Computed values

When dicobalt hexacarbonyl tert-butylacetylene adsorbed on bare bixbyite Y2O3(111) (coverage 0.52 per nm², intact) is calculated with r2SCAN+rVV10, the largest-magnitude change in Co-Co bond length on adsorption (signed) is 0.054 Å.